First-principles data

DFT (r2SCAN) predicts that a Ga atom (with a share of the trapped electrons; neighbours O at 1.90, 1.92 and 1.94 Å; nearest metal Ga at 2.55 Å; 2.93 Å from the defect) at interstitial H (charge -1; as a hydroxyl; nearest metals Zn at 2.5 Å, Zn at 2.7 Å, Zn at 2.8 Å, Ga at 2.9 Å and Ga at 3.0 Å) in amorphous Ga-Zn oxide (Ga:Zn = 1:2) (remark: a learned potential made the glass; it may ionize in a larger cell; metals trap two of the electrons, and in HSE06 such forms are almost never as stable as charge +1) has a gain of s electrons in the atom's sphere (relative to the same atom without the defect) of 0.14.
ωB97M-V//ωB97X-D3(BJ) predicts that the splitting of a free GeFI molecule into neutral GeI and F fragments (remark: not checked against measurements) has a bond dissociation energy at 0 K of 5.27 eV.